Rb2GeSe2O8 [R-3m] was studied in PBEsol, where its mean electron mass equals 0.55 m_e.
Within HSE06, Mn2Cd2SSe3 [No. 1] (under uniaxial strain of -1.2% in the [001] direction) is found to have a mean electron mass of 0.19 m_e.